Computed values

amorphous InGaZnO4 (a-InGaZnO4), O atom (bonded to 2 In, 1 Ga and 1 Zn; 3.77 Å from the defect) at interstitial H (charge -1; as H on metal; nearest metals Zn at 1.6 Å, Zn at 1.7 Å, Ga at 2.5 Å, Ga at 2.8 Å and In at 3.5 Å)
functional: r2SCAN
remark: such values missed their lab check; a learned potential made the glass; usually not the lowest form at this charge; includes a lasting rearrangement of the glass
C_Q(¹⁷O): 3.32 MHz
η_Q: 0.59